MnPaGe2O8 (I-4m2) by r2SCAN+U => saturation magnetization 0.32 T, spin polarisation at the Fermi level 59 %
Ca6As2NS (P21/c) by r2SCAN meta-GGA => saturation magnetization 0.048 T, spin polarisation at the Fermi level 96 %
Rb3InNp3S8 (R-3m) by r2SCAN+rVV10 => saturation magnetization 0.29 T, spin polarisation at the Fermi level 100 %
AgNb4S8 (R3m) by r2SCAN+rVV10 => saturation magnetization 0.088 T, spin polarisation at the Fermi level -39 %
Li5AmO6 (C2/m) by r2SCAN meta-GGA => saturation magnetization 0.21 T
MgNi2O4 (Pnma) by r2SCAN+U => saturation magnetization 0.37 T, spin polarisation at the Fermi level 100 %
Ba6In2Sn (Immm) by r2SCAN meta-GGA => saturation magnetization 0.013 T, spin polarisation at the Fermi level 41 %
Zr6RhIn2 (P-62m) by r2SCAN meta-GGA => saturation magnetization 0.077 T, spin polarisation at the Fermi level -15 %
FeCo2AuN (P4/mmm) by r2SCAN meta-GGA => saturation magnetization 1.25 T, spin polarisation at the Fermi level -70 %
Rb2IrBr2Cl4 (I4/mmm) by r2SCAN+rVV10 => saturation magnetization 0.047 T, spin polarisation at the Fermi level -100 %
Sr3LaCd4 (P4/mmm) by r2SCAN meta-GGA => saturation magnetization 0.015 T, spin polarisation at the Fermi level 4 %
K2Cu5(OH)4Cl8·2H2O (Pc) by r2SCAN meta-GGA => saturation magnetization 0.026 T
RbAgNpS3 (Cmcm) by r2SCAN+rVV10 => saturation magnetization 0.23 T
Ba5GaAl5 (P-6m2) by r2SCAN meta-GGA => saturation magnetization 0.031 T, spin polarisation at the Fermi level -15 %
NbCo7 (Fm-3m) by r2SCAN meta-GGA => saturation magnetization 1.22 T, spin polarisation at the Fermi level -81 %
Ba4PdAu (C2/c) by r2SCAN+rVV10 => saturation magnetization 0.016 T, spin polarisation at the Fermi level 3 %